{"formula": "Cr2PdSe6", "sg": "P-31m", "case": "at 2 GPa", "xc": "DFT (LDA)", "density of states N(E) averaged over approximately E_F ± 0.2 eV [states/eV per atom]": 0.523, "spin polarization ratio near the Fermi energy [%]": 56.75, "maximum spin magnetic moment on a single atom [μB]": 2.220}